DFT results

Q: What does PBE give for PbYPO (P4/mmm)?
A: The crystal density is 6.789 g/cm^3, the average nearest-neighbor distance ⟨dNN⟩ is 2.752 Å, the unit-cell parameter a is 3.892 Å, the c is 5.540 Å and the average nearest-neighbor distance at the 6-coordinate O site is 2.758 Å.

Task: estimate the rVV10 result for Ge2As2Te5 (P-3m1) (+2.4% biaxial (0001) strain at constant perpendicular cell length).
Answer: lowest Γ-point phonon frequency excluding acoustic modes (imaginary reported as negative) -91.18 cm⁻¹

Task: estimate the PBE result for LaAlGe (I41md) (+1.5% uniaxial strain along [110]).
Answer: density of states N(E) averaged over approximately EF ± 0.2 eV 0.256 states/eV per atom, energy relative to the unstrained structure 2.044 meV per atom and uniaxial stress (tension positive) 1.722 GPa

Task: estimate the PET-OMAD-S+D3(BJ) (machine-learned potential) result for Sb2S3 (R-3m).
Answer: lowest Γ-point phonon frequency excluding acoustic modes (imaginary reported as negative) 55.47 cm⁻¹

Task: estimate the HSE06 result for Al2In2AsSb3 (Pmm2) ((100)-plane biaxial strain: -1.6%).
Answer: calculated bandgap energy 1.07 eV

Task: estimate the PET-OMat-S (machine-learned potential) result for V5HfN6 (P-6m2) (remark: without LO-TO splitting).
Answer: ω_max(Γ) 683 cm⁻¹

Q: What does GFN1-xTB (tight binding) give for Ge5C7 (Cm)?
A: The density of states N(E) averaged over approximately EF ± 0.4 eV is 0.189 states/eV per atom.

Q: What does PBEsol give for MgNaP (P63mc) (+2.25% biaxial (0001) strain at constant perpendicular cell length)?
A: The energy relative to the unstrained structure is 9.415 meV per atom and the average in-plane stress (tensile positive) is 2.534 GPa.